r2SCAN+U predicts that CuCr<sub>2</sub>O<sub>7</sub> (copper dichromate) in Cmcm, no. 63 has a calculated band gap of 1.09 eV. DFT-PBE gives cesium mercury arsenide (Cs<sub>4</sub>HgAs<sub>2</sub>) in R-3m, no. 166 a calculated band gap of 0.59 eV. r2SCAN+D4 gives Bi<sub>2</sub>Ge<sub>2</sub>PoTe<sub>4</sub> in R3m, no. 160 a calculated band gap of 0.46 eV. DFT-HSE06 gives sodium magnesium aluminum iodide (NaMgAlI<sub>6</sub>) in P-1, no. 2 a calculated band gap of 3.76 eV. DFT-PBE gives Cs<sub>2</sub>CdGeS<sub>4</sub> in C2, no. 5 a calculated band gap of 2.62 eV. r2SCANh gives AgPS in I-4, no. 82 a calculated band gap of 2.47 eV. DFT-HSE06 predicts that TlBAs<sub>2</sub> in I-42d, no. 122 has a calculated band gap of 0.62 eV. DD-r2SCANH with spin-orbit coupling predicts that lutetium hafnium oxide (Lu<sub>2</sub>Hf<sub>4</sub>O<sub>11</sub>) in Cm, no. 8 has a calculated band gap of 6.76 eV. r2SCAN+U predicts that Rb2MnClF4 in P4/mmm has a calculated band gap of 2.33 eV. r2SCAN+rVV10 gives Cu2SnS3 in C222 a calculated band gap of 0.00 eV. DFT-HSE06 gives barium cerium zirconium oxide (Ba<sub>2</sub>CeZrO<sub>6</sub>) in C2/m, no. 12 a calculated band gap of 4.24 eV. DFT-r2SCAN predicts that uranium cobalt nickel boride (UCo<sub>3</sub>NiB) in P6/mmm, no. 191 has a calculated band gap of 0.00 eV. DFT-HSE06 predicts that cesium gold thallium germanide (Cs<sub>2</sub>AuTlGe<sub>4</sub>) in Pmmn, no. 59 has a calculated band gap of 0.46 eV. DFT-r2SCAN predicts that Cs<sub>4</sub>PtCN<sub>2</sub> in C2/m, no. 12 has a calculated band gap of 1.91 eV. DFT-HSE06 predicts that CaBe(CO3)F2 in Pma2 has a calculated band gap of 7.66 eV. G0W0 with spin-orbit coupling gives thallium lead bismuth fluoride (TlPbBiF<sub>6</sub>) in P3, no. 143 a calculated band gap of 5.91 eV. DFT-HSE06 gives NbI<sub>5</sub> (niobium pentaiodide) in P-1, no. 2 a calculated band gap of 1.39 eV. Experimentally, NbI5 (phase not stated) has a band gap of 1.0 eV. DFT-PBE gives Li<sub>7</sub>O<sub>2</sub>Br<sub>3</sub> in I4/mmm, no. 139 a calculated band gap of 2.68 eV. DFT-PBE gives the La-Co-Ni compound La<sub>4</sub>Co<sub>3</sub>Ni in Pmm2, no. 25 a calculated band gap of 0.00 eV. PBE0 predicts that vaterite lutetium borate in C2/c, no. 15 has a calculated band gap of 8.12 eV. DFT-HSE06 predicts that lead scandium fluoride (PbScF<sub>5</sub>) in P4/nmm, no. 129 has a calculated band gap of 6.61 eV. G0W0 with spin-orbit coupling predicts that BiBeO<sub>2</sub>Cl in C222<sub>1</sub>, no. 20 has a calculated band gap of 3.80 eV. DD-r2SCANH with spin-orbit coupling predicts that aragonite-type strontium carbonate has a calculated band gap of 8.88 eV. r2SCAN+rVV10 predicts that strontium calcium manganese nitride (SrCaMn<sub>4</sub>N<sub>4</sub>) in P-3m1, no. 164 has a calculated band gap of 0.24 eV.